compound & space group & system & functional & remark & result \\
\hline
the reaction SiH3N(C(CH3)(NCH(CH3)2))(CH(CH3)2)* → SiH2N(C(CH3)(NCH(CH3)2))(CH(CH3)2)* + H* on Si-terminated NiSi2(111) & - & - & r²SCAN+rVV10//rev-vdW-DF2 & the same calculation in rev-vdW-DF2 missed its lab check & activation energy from the adsorbed reactant 0.66 eV; saddle-point energy with respect to the gaseous reactant -0.02 eV \\
perovskite BaTiO$_3$:Ca (5 Ca_Ba per 8 f.u.) & - & one quasi-random cell, stress-free, space group Pmm2, pseudocubic axes a ≤ b ≤ c, single domain at 0 K and fixed strain & LDA & the same calculation in r2SCAN+rVV10 missed its lab check; the perovskite cell's tilts and polarity may come from its cation order; the cell is polar, so this may be a frozen ferroelectric's response & dielectric constant along a between fields of ±1 MV/cm 138; P$_{ind}$ along a at 1 MV/cm 12.09 μC cm⁻²; energy storage density (ESD) for a field of 1 MV/cm parallel to a 5.46 J/cm³ \\
β-Si3N4(0001) with 6.0 NH2 and 6.0 NH per nm² & - & band of the antisymmetric Si-N stretch of NH bonded to two Si (one mode per cell) at the reacting site after the step N-H* + SiMe3Cl → N-SiMe2Cl* + CH4, 1.5 nm² cell & rev-vdW-DF2 & such values missed their lab check in r2SCAN+rVV10; the product may have lower forms & harmonic vibrational frequency 983 cm⁻¹ \\
CH$_3$CH$_2$CH$_2$ adsorption on Si-terminated MnP-type RhSi(011), axes ordered b < a < c & - & - & rev-vdW-DF2 & - & shortest C-Si distance (adsorbate C, surface Si) 1.91 Å; maximum C-C bond length within the adsorbate 1.53 Å \\
Ce-substituted anatase TiO$_2$ (1 Ce on Ti sites per 16 formula units) & - & stress-free, space group C2, the ideal anatase cell's axes a ≤ b & PBEsol & not checked against measurements; the cell is polar, so this may be a frozen ferroelectric's response; includes local shifts around the defects & polarization P from ionic displacements and formal charges 1.3 μC cm⁻² \\
substrate-free ZrO$_2$ film with a thickness of 6 cation layers, cut parallel to the (010) plane of the polar Pca21 crystal & - & polar axis c, with 1 × (O replaced by 2 F) on each face per 27 Å² cell & r²SCAN+rVV10 & not checked against measurements & mean cation–anion bond length in cation layer 1 (numbered from the surface, average of the two faces) 2.087 Å; mean cation–anion bond length in cation layer 2 (numbered from the surface, average of the two faces) 2.147 Å; mean cation–anion bond length in cation layer 3 (numbered from the surface, average of the two faces) 2.151 Å \\
β-Ga$_2$O$_3$ film (C2/m phase, (100) orientation, free-standing, 6 cation layers) & - & indexed on a 12.2 × 3.0 × 5.8 Å cell, 2×1 cell, with 2 × (O replaced by 2 F) on each face per 35 Å² cell & r²SCAN+rVV10 & not checked against measurements & surface energy (mean of both faces, relative to the crystal and free HF and H2O at 0 K) 0.3 J m-2; energy relative to the bulk β (C2/m) phase and free HF and H2O at 0 K 58.5 meV per cation; ΔE per O → 2 F exchange vs. the bare slab (HF in, H$_2$O out, negative if favorable) -0.629 eV; magnitude of the vacuum-level offset between the two faces 0.00 eV; shift in bulk-based ionization potential from the bare-slab value (averaged over both surfaces) 2.03 eV \\
GaF$_3$(01$\bar{1}$2) with an extra GaF$_3$ formula unit & - & 2.01 nm² cell & HSE06-D3(BJ)//r²SCAN+rVV10 & - & VBM position of the slab on the absolute vacuum scale -11.37 eV; conduction band edge position of the slab vs. vacuum -5.35 eV \\
diamond cubic Si & Fd-3m & S on Si's site next to a vacancy of Si, charge +1, spin 1/2, about Cs symmetry, nucleus: Si with 4 Si at 2.35 to 2.36 Å, 5.89 Å from the atom with the most spin & DD-PBE0 on HSE06 geometries & - & N↑ − N↓ in the atom's Voronoi cell 0.015 electrons \\
Au/1H-WS$_2$ free-standing monolayer with a four-S vacancy cluster made of two adjacent empty columns (one Au atom) & - & - & RPBE on r²SCAN+rVV10 geometries & the same calculation in r2SCAN+rVV10 missed its lab check; a lower state that displaces an atom of the sheet isn't counted & maximum binding energy over all sites, relative to the free atom (positive = bound) 2.07 eV; most favorable site energy, adatom on the perfect sheet as reference -1.81 eV \\
short-circuited NiSi$_2$/o-ZrO$_2$/NiSi$_2$ heterostructure (polar Pca2_1 phase, Si-terminated electrodes, all layers (111)-oriented) & - & 6 cation planes thick, fluorite-type NiSi2 strained to fit the film, abrupt single-domain model, polarization counted from cubic fluorite & r²SCAN+rVV10 & the same calculation in HSE06 missed its lab check; the electrode is strained by up to 5.6% & electron injection barrier at the electrode from which the polarization points away 0.86 eV; electron injection barrier at the electrode to which the polarization points 1.26 eV; p-type Schottky barrier with polarisation pointing away from the interface 3.55 eV; φ$_{Bp}$ at the interface where P points from the film into the electrode 3.14 eV \\
gas-phase reaction Hf(CH3O)(MeCp)2(CH3) + cyclo[NHSiH2NHSiH2] → Hf(cyclo[NSiH2NHSiH2])(CH3O)(MeCp)2 + CH4 & - & second reactant: a molecular model of a silazane ring of two Si; surface modeled: silicon nitride & PBE0-D3(BJ)//ωB97X-D3(BJ) & not checked against measurements; a structure keeps a stray imaginary mode & Δ‡H at 298 K (singlet PES, referenced to separated reactants) 52.5 kJ mol⁻¹ \\
single Sb atom on suspended single-layer 1H-WS$_2$ with one V_S in the top face & - & where it lands from above, in a periodic sheet of 80 atoms & r²SCAN+rVV10 & - & highest occupied eigenvalue aligned to the electrostatic vacuum potential on the atom's side -5.76 eV; lowest unoccupied level relative to vacuum on the atom side -5.48 eV \\
aqueous [Ba(C2H3O2)(H2O)7]⁺ & - & distorted dodecahedral, singlet, ligand bound by 1 carboxyl O; ligand, in any protonation state: acetate & ωB97M-V/SMD//B3LYP-D4 with no outer waters & - & Ba IAO atomic charge 1.83 e; intrinsic atomic orbital charge on the acetate ligand -0.83 e; mean IAO fragment charge per aquo ligand 0.00 e; intrinsic atomic orbital (IAO) charge of the most positive hydrogen 0.424 e \\
nitrided Si(001)/SiO$_2$ stack & - & Si atom (bonded to 2 O at 1.63 to 1.64 Å and 2 N at 1.79 Å; 2.8 Å into the amorphous SiO2 from the interface) in a stack & HSE06 & one small model of the interface & ground-state IAO charge of Si 1.65 e \\
the gas-phase protolysis TiCl4 + (CH3)2NNH2 → Ti(CH3N(CH3)NH)Cl3 + HCl & - & - & transition-state theory with Eckart tunneling on CCSD(T)//ωB97X-D3(BJ) & the same calculation in ωB97M-V missed its lab check on rates; its basis overbinds saddles with such heavy atoms, so the barrier is probably too low & base-10 logarithm of the limiting high-pressure rate constant k$_∞$ in cm³ molecule⁻¹ s⁻¹ at 100 °C -16.5; base-10 logarithm of the limiting high-pressure rate constant k$_∞$ in cm³ molecule⁻¹ s⁻¹ at 200 °C -16.1; base-10 logarithm of the limiting high-pressure rate constant k$_∞$ in cm³ molecule⁻¹ s⁻¹ at 300 °C -15.9; base-10 logarithm of the limiting high-pressure rate constant k$_∞$ in cm³ molecule⁻¹ s⁻¹ at 400 °C -15.7 \\
Si DB (SiO2≡Si•) near the SiO$_2$/strained Si$_{0.75}$Ge$_{0.25}$(110) interface (Si$_{0.75}$Ge$_{0.25}$ lattice-matched to Si) & - & 1.4 Å into the amorphous SiO2 from interface 1, total charge 0, reaction: Si• + H2 → Si-H + H & r²SCAN+rVV10 & one path at one site in one model; the released atom ends up bonded, not free; the same calculation in HSE06 missed its lab check & forward reaction barrier 0.85 eV; reverse activation energy 0.83 eV; reaction energy ΔE$_r$ (E$_{FS}$ − E$_{IS}$) 0.02 eV \\
bond scission of adsorbed CH$_3$CH$_2$CH$_2$ that gives CH$_3$CH$_2$CH* and H* on platinum (111) & - & - & RPBE//rev-vdW-DF2 & - & activation energy from the adsorbed reactant 0.75 eV \\
(CH3)2NNH2 on NH-precovered Rh(111) (7.9 NH/nm²) & - & slab area 1.01 × 10⁻¹⁴ cm² per cell & rev-vdW-DF2 & this method missed its lab check on clean surfaces; it binds differently on the clean surface & change in E$_{ads}$ with respect to the pristine surface (positive = less strongly bound) 1.05 eV \\
gas-phase reaction SeF2 + H2O → SeF(OH) + HF & - & - & r²SCAN-D4//PBE0-D3(BJ) & not checked against measurements; the barrier from the reactants' complex may be much higher & Δ‡H (one step, 298 K, from separated reactants) 82.1 kJ mol⁻¹ \\
complex formed between HF and Si(NH$_2$)$_4$ in the gas phase before they react to yield NH$_3$ and SiF(NH$_2$)$_3$ & - & singlet; second reactant: a molecular model of an amino group; surface modeled: silicon nitride & PBE0-D3(BJ)//ωB97X-D3(BJ) & not checked against measurements & ΔH_298 with respect to the isolated reactants -54.4 kJ mol⁻¹ \\
clean Cu(111) & - & surface Cu atom (bonded to 9 Cu, and to In of the adsorbate; level with the adsorbate-free surface's top heavy atom; one of 3 alike) beside reacted InMe3 (split into CH3In (on Cu) and 2 × CH3 (on Cu)), coverage 1.14 per nm² & RPBE ΔSCF on r²SCAN+rVV10 geometries & its lab check passed, but had no case like this; other products may be lower & Fermi-referenced Cu 2p3/2 XPS binding energy calibrated to a single measured peak 932.90 eV; Cu 2p3/2 core-level shift with respect to the substrate line 0.09 eV \\
the gas-phase oxidative addition Pt(CH3)2(cod) + HCl → PtH(CH3)2(cod)Cl & - & cod: 1,5-cyclooctadiene & PW6B95-D3(BJ)//ωB97X-D3(BJ) & the same calculation in ωB97M-V missed its lab check on transition metals' reaction enthalpies; a species has a lower, rearranged form; the path may end in a higher isomer of the product & ΔH of reaction at 298 K -7.4 kJ mol⁻¹ \\
the reaction RuCp(CO)2* → RuCp(CO)* + CO* on Ru(10-11) & - & - & optB88-vdW//rev-vdW-DF2 & the same calculation in rev-vdW-DF2 missed its lab check & activation energy from the adsorbed reactant 0.16 eV \\
the aqueous equilibrium [Ga(C2H4NO2)(H2O)4]²⁺ + C2H4NO2⁻ ⇌ [Ga(C2H4NO2)2(H2O)2]⁺ + 2 H2O & - & ligand, in any protonation state: glycinate & ωB97M-V/C-PCM//B3LYP-D4 with no outer waters & the same calculation in ωB97M-V/SMD missed its lab check & log10 K$_{assoc}$ at T = 25 °C 27.7 \\
(CH$_3$)$_3$CNH$_2$ on Mo(111) & - & - & RPBE//rev-vdW-DF2 & the same calculation in rev-vdW-DF2 missed its lab check on binding energies & harmonic ΔG$_{ads}$ at 200 °C, 10 Pa 0.69 eV; harmonic ΔG$_{ads}$ at 300 °C, 10 Pa 0.94 eV; harmonic ΔG$_{ads}$ at 400 °C, 10 Pa 1.19 eV \\
MeNH2 adsorbed on bare C54-TiSi2(001) & - & coverage 0.64 per nm², intact & r²SCAN+rVV10 & not checked against measurements; the thin slab distorts; the surface is metastable, as it has a lower form & adsorption energy (negative if bound) -1.51 eV \\
Hf$_{0.5}$Zr$_{0.5}$O$_2$ in the monoclinic P21/c phase, Al substituting on 3.12% of cation sites and F on 1.56% of anion sites & - & stress-free, one quasi-random Zr16Hf15AlO63F cell & LDA & not checked against measurements & calculated band gap (counting any defect levels) 3.7 eV \\
bond scission of adsorbed CH$_3$N(CH$_3$)CHCHN(CH$_3$)CH$_3$ that gives CH$_3$N(CH$_3$)CHCN(CH$_3$)CH$_3$* and H* on cobalt (0001) & - & - & RPBE//rev-vdW-DF2 & the reactant is unbound in this method, so this means little & activation energy from the adsorbed reactant 0.49 eV \\
SiH3 adsorbed on Co/Si-terminated CoSi(100) precovered with 20.5 Co per nm² & - & 1.17 nm² cell & rev-vdW-DF2 & an adsorbed state may be short-lived & shortest Si-Co distance (adsorbate Si, surface Co) 2.28 Å; shortest H-Co distance (adsorbate H, surface Co) 1.58 Å; max. Si-H bond length (adsorbate) 1.77 Å \\
interstitial F at the metastable form of the coincidence interface of Al-terminated θ-CuAl2(001) with Ta-terminated WC-type TaN(0001) & - & most stable interstitial site, one solute atom per 1.08 nm², matched at 3:15 surface cells, rotated by 15°, TaN strained by 0.1% and -3.7% & r²SCAN & not checked against measurements; an idealized interface, with no sites tried inside the TaN; the clean interface may be only metastable & segregation energy referenced to an interstitial site in bulk CuAl$_2$ (negative values favor segregation) -0.84 eV \\
amorphous mixed oxide of indium, gallium and zinc in the atomic proportions 1:2:1 & - & O atom (bonded to 3 Ga at 1.84 to 1.88 Å), defect-free, quenched sample 4 & r²SCAN with semicore states & such values missed their lab check; a learned potential made the glass & C_Q(¹⁷O) 5.79 MHz \\